Computed values

Σ13 (510)[001] symmetric tilt grain boundary in bcc Mo
functional: DFT-r2SCAN
remark: this method missed its lab check
specific grain boundary energy: 1.951 J/m2
area-normalised excess volume: 0.21 Å

Σ7 (321)[-111] symmetric tilt grain boundary in fcc Rh
functional: DFT-PBEsol
remark: the same calculation in r2SCAN missed its lab check
interfacial energy of the grain boundary: 1.522 J/m2

Σ11 (110) twist grain boundary in bcc W
functional: RPBE
remark: the same calculation in r2SCAN missed its lab check
interfacial energy of the grain boundary: 1.272 J/m2

the Σ99 (771)[1-10] symmetric tilt grain boundary in fcc Ag
functional: RPBE
remark: the same calculation in r2SCAN missed its lab check; a lower structure may exist; may depend on the cell's size
interfacial energy of the grain boundary: 0.286 J/m2

Σ83 (735)[11-2] symmetric tilt grain boundary in diamond-cubic C
functional: DFT-HSE06
remark: not checked against measurements
interfacial energy of the grain boundary: 4.583 J/m2

(20-27)[1-210] symmetrical tilt boundary in hexagonal close-packed ruthenium
functional: DFT-r2SCAN
remark: this method missed its lab check; a lower structure may exist
specific grain boundary energy: 1.654 J/m2
area-normalised excess volume: 0.18 Å

asymmetric Σ9 (5 5 11)/(1 1 13) grain boundary with tilt axis [1-10] in face-centered cubic copper
functional: DFT-PBEsol
remark: the same calculation in r2SCAN missed its lab check; may depend on the cell's size
interfacial energy of the grain boundary: 0.710 J/m2

(-401) TB in β-Ga2O3
functional: DFT-r2SCAN
remark: not checked against measurements
interfacial energy of the grain boundary: 0.981 J/m2
excess volume normalized by grain boundary area: 0.09 Å

the asymmetric 43.2° grain boundary (5 -8 4)/(-10 -2 1) (Σ35) in CsCl-type RhAl
functional: DFT-r2SCAN
remark: not checked against measurements
specific grain boundary energy: 1.73 J/m2

Σ85 (760)[001] symmetric tilt grain boundary in fcc Ir
functional: DFT-PBEsol
remark: the same calculation in r2SCAN missed its lab check; a lower structure may exist; may depend on the cell's size
interfacial energy of the grain boundary: 1.524 J/m2

Σ5 (310)[001] symmetric tilt grain boundary in rock-salt HfN
functional: DFT-PBEsol
remark: not checked against measurements; a lower structure may exist
interfacial energy of the grain boundary: 2.006 J/m2

(31-44) twin boundary in hcp Re
functional: DFT-PBEsol
remark: the same calculation in r2SCAN missed its lab check; may depend on the cell's size
interfacial energy of the grain boundary: 1.850 J/m2